- spinel Fe$_{2}$CoO$_{4}$ [Fd$\bar{3}$m, #227]: r2SCAN+U density 5.16 g/cm^3, E$_{hull}$ (compound itself excluded from the hull) 11 meV per atom; vs experimental value: density = 5.3 g/cm³ (spinel)
- Nb$_{2}$CaO$_{4}$ [Pmc2$_{1}$, #26]: r2SCAN net spin moment 0.00 μ_B/atom
- Nb$_{4}$Cu$_{3}$O$_{13}$ [P$\bar{1}$, #2]: r2SCAN (remark: the magnetic order is undecided) net spin moment 0.00 μ_B/atom
- DyRh3PtPb [R3m]: r2SCAN cell volume per atom 17.7 Å3/atom
- Os$_{3}$Nb$_{2}$Ti [P2/m, #10]: r2SCAN density 14.31 g/cm^3, E$_{hull}$ (compound itself excluded from the hull) 35 meV per atom, E$_{coh}$ per atom 7.38 eV atom⁻¹, DOS at the Fermi level 0.69 per eV per atom
- VSrLiO$_{4}$ [Pna2$_{1}$, #33]: r2SCAN cell volume per atom 13.6 Å3/atom
- ordered BeTe$_{0.5}$Se$_{0.5}$ [I$\bar{4}$2d, #122]: r2SCAN+rVV10 net spin moment 0.00 μ_B/atom
- HfAsO$_{4}$Cl [P4/n, #85]: r2SCAN E$_{f}$ -2.25 eV atom⁻¹
- ScCs$_{3}$F$_{6}$ [P2$_{1}$/c, #14]: HSE06 computed smallest direct gap 8.60 eV
- ULi$_{2}$Se$_{2}$ [I4/mmm, #139]: PBE net spin moment 0.74 μ_B/atom
- Ni$_{3}$CoMg$_{4}$Si$_{4}$ [Pm, #6]: the RPA on formation and cohesion (on PBEsol's orbitals) (remark: from ferromagnetic hcp Co) formation energy in the random phase approximation -0.39 eV atom⁻¹
- PtBa$_{2}$ [R$\bar{3}$m, #166], spin polarization neglected: HSE06 computed energy gap 0.00 eV
- Mo$_{2}$B$_{4}$C [P6$_{3}$/mmc, #194]: r2SCAN cell volume per atom 8.8 Å3/atom
- UAuRbNTe [P4/nmm, #129]: r2SCAN cell volume per atom 25.7 Å3/atom
- CaPdSn2 [Cmcm]: r2SCAN shear modulus 27 GPa, E 70 GPa
- Be$_{3}$La$_{2}$Si$_{3}$N$_{8}$ [P3, #143]: PBE density 4.30 g/cm^3, E$_{hull}$ (compound itself excluded from the hull) 12 meV per atom, E$_{coh}$ per atom 5.95 eV atom⁻¹